Simulation summary

cleavage of adsorbed cyclo[CH(SiH2)CHCHCHCH] into adsorbed cyclopentadienyl and adsorbed SiH2 on the mixed Co/Si-terminated CoSi2(110) surface | rev-vdW-DF2 | Si–C distance in the transition state, breaking bond: 2.42 angstrom | absolute value of the transition-state imaginary frequency, frozen slab: 172 cm-1 | net Bader charge of the adsorbate at the transition state: -0.41 e | zero-point energy contribution to the forward activation barrier: -0.05 eV